formula	symmetry	method	bulk modulus [GPa]
K2ZnSiO4	Pca21	r2SCAN	69
monoclinic CsAsSe2	P2_1/c, no. 14	r2SCAN	12
BaHCl3	P21/c	r²SCAN+rVV10	24
rhombohedral CdIn4Bi4S	R3m, no. 160	r²SCAN+rVV10	40
orthorhombic Sr4CoNbO8	Cmmm, no. 65	r²SCAN+rVV10	146
tetragonal MgMn5O8	I-4m2, no. 119	r²SCAN+U	143
tetragonal In2GaP3	I-4m2, no. 119	r²SCAN+rVV10	76
triclinic CoAl15Sn8O32	P1, no. 1	r2SCAN	62